First-principles data

formula & space group & system & method & remark & result \\
\hline
monoclinic ordered Sb$_2$Se$_2$Te$_{0.5}$S$_{0.5}$ & No. 12 & - & rev-vdW-DF2 & - & V/N 27.5 Å^3/atom \\
TiMnCoGe & F-43m & neutral Co-on-Ge antisite, 32-atom cell, from the pure elements & r²SCAN & doubtful & defect formation enthalpy ΔH$_f$ 1.65 eV \\
rosiaite-type MnSb$_2$O$_6$ & - & $\mathrm{Bi_{Sb}}$, 8.33% Bi doping & GAM & - & M$_{tot}$ per cell 30 Bohr magnetons; largest local magnetic moment (spin contribution) 4.620 Bohr magnetons \\
inverse perovskite Sr$_3$GeO & No. 62 & - & HSE06 & - & calculated band-gap energy 0.86 eV \\